compound; theory; remark; resistivity–mean free path product, constant-λ approximation [×10⁻¹⁶ Ω m²]
bcc Ta; RPBE; not checked against measurements; 4.39